Cd2SnGeP4 (space group I-4) (at 300 K) was studied in r2SCAN, where its median free path (heat carriers) equals 330 nm, its median speed (heat carriers) equals 2.4 km/s and its median lifetime (heat carriers) equals 120 ps.
Er1 S2 Tl1 (space group R3̄m, no. 166) was studied in r2SCAN+rVV10, where its vibrational free energy (50 K) equals 26 meV/atom, its vibrational free energy (100 K) equals 19 meV/atom, its vibrational free energy (200 K) equals -6 meV/atom, its vibrational free energy (298 K) equals -42 meV/atom, its vibrational free energy (600 K) equals -197 meV/atom and its vibrational free energy (1000 K) equals -461 meV/atom.
Within r2SCAN, Na2Pd(SeO4)2 (space group P-1) is found to have an electron Frohlich coupling of 7.75 and a mean longitudinal polar phonon of 48 meV.
The Te 3d5/2 core level of Cd4 Se1 Te3 (space group P4̄3m, no. 215) was studied in HSE06, where its binding energy from the valence band top equals 568.76 eV.
Within r2SCAN+U, trimanganese tellurate (space group R3̄, no. 148) (at a temperature of 300 K) is found to have a frequency below which heat is carried (50%) of 62 cm-1 and a frequency below which heat is carried (90%) of 139 cm-1.
Within r2SCAN, Ba1 Nb7 O9 (space group P4/mmm, no. 123) is found to have a plasma energy of 3.0 eV, a root mean square Fermi speed of 0.46 ×10⁶ m/s, a coupling weighted logarithmic mean phonon energy of 28 meV, a coupling weighted root mean square phonon energy of 34 meV, a lambda times mean square phonon energy of 350 meV² and a phonon energy below which half of lambda lies of 26 meV.
ζ-Ti₄N₃ was studied in r2SCAN, where its rms displacement along one axis at 298 K (Ti) equals 0.057 Å and its rms displacement along one axis at 298 K (N) equals 0.059 Å.
Eu1 Na10 Sn12 (space group I4̄3m, no. 217) was studied in r2SCAN (remark: without LO-TO splitting), where its highest zone-center phonon equals 171 cm-1.
tolovkite (IrSbS) (space group P2₁3, no. 198) was studied in r2SCAN, where its electronic permittivity equals 14.5, its ionic permittivity equals 4.24, its refractive index equals 3.81, its birefringence equals 0.000, its reflectance below the gap equals 0.342 and its electronic polarisability equals 10.9 Å³ per formula unit.
Within r2SCAN, geikielite (MgTiO3) (space group R-3) is found to have a vibrational free energy (50 K) of 75 meV/atom, a vibrational free energy (100 K) of 74 meV/atom, a vibrational free energy (200 K) of 69 meV/atom, a vibrational free energy (298 K) of 57 meV/atom, a vibrational free energy (600 K) of -14 meV/atom and a vibrational free energy (1000 K) of -162 meV/atom.
C₄H₆FKN₂O₆S (space group P1̄, no. 2) was studied in r2SCAN+rVV10 and r2SCAN, where its hole Frohlich coupling equals 12.5 and its mean longitudinal polar phonon equals 44 meV.
Within r2SCAN, NbFeSb (space group F-43m) (remark: signs depend on the cell's orientation) is found to have a second-harmonic coefficient (d14) of 125 pm/V.